{"formula": "Sn6AgPd2", "sg": "C2/m", "xc": "SevenNet-l3i5 (machine-learned potential)", "shear modulus (Hill average) [GPa]": 7.50, "Young's modulus (Hill average) [GPa]": 21.38, "Poisson's ratio (Hill average)": 0.425, "longitudinal speed of sound in a polycrystal [km/s]": 2.672, "transverse speed of sound in a polycrystal [km/s]": 0.962, "elastic Debye temperature [K]": 113.5}
{"formula": "NbNa2CsSe4", "sg": "I-42m", "xc": "DFT-r2SCAN", "shear modulus (Hill average) [GPa]": 7.29, "Young's modulus (Hill average) [GPa]": 19.45, "elastic constant C11 [GPa]": 38.87, "elastic constant C12 [GPa]": 17.10, "elastic constant C13 [GPa]": 11.34}